RPBE gives the Sc5Zr3N8 (01-12) surface (R-3m, #166) an E_ad of N using RPBE of 0.93 eV. r²SCAN (on a learned potential's structures, which DFT didn't relax again where its forces were small, with any size correction from that potential's own relaxations) predicts that Sc2In4O9 (P-3c1, #165) (ion: O, by: vacancy, directions: 3) has a 3D percolation barrier for vacancy-mediated O migration of 0.89 eV. r²SCAN+rVV10 gives Sm3TmO6 (Ia-3, #206) an incompressibility of 149 GPa. RPBE gives Mg4NiCu (P6222) (compare: mixture) a V_RPBE of 18.31 Å³/atom and an energy of formation E_f at the RPBE level of -0.142 eV/atom.